Simulation summary

Within rev-vdW-DF2, the reaction Ru(cymene)(tmm)* → Ru(cyclo[C(CH(CH3)2)CHCHC(CH2)CHCH])(tmm)* + H* on Ru(0001) precovered with 7.5 CO per nm² (1.59 nm² cell, cymene: p-cymene, tmm: trimethylenemethane) is found to have a carbon-hydrogen distance in the activated complex (bond being broken) of 1.51 Å, an imaginary frequency of the transition state (magnitude, rigid slab) of 854 1/cm, a net atomic Bader charges summed over the adsorbate in the transition state of 0.31 e and a zero-point energy correction to the forward activation energy of -0.13 eV.